DFT results

Formula, Symmetry, System, Method, "Average κ_L at room temperature (MLIP, BTE) [W/(m K)]", "Largest principal value of the lattice thermal conductivity tensor at room temperature (machine learning interatomic potential, phonon BTE) [W/(m K)]", LTC in the most thermally resistive direction at room temperature from the phonon Boltzmann equation with MLIP force constants [W/(m K)], max-to-min anisotropy ratio of the phonon thermal conductivity at room temperature from BTE calculations with a machine-learned force field, Tr(κ_L)/3 of the isotope-pure crystal at room temperature from the phonon Boltzmann equation with an ML interatomic potential [W/(m K)], "Phonon ⟨Γ/ω⟩ at room temperature (MLIP, BTE) [%]"
RbTaTeO6, #91, temperature: 300, "Boltzmann equation in PET-MAD, on a structure that the potential relaxed and DFT didn't", 1.76, 1.83, 1.73, 1.06, 1.77, 2.78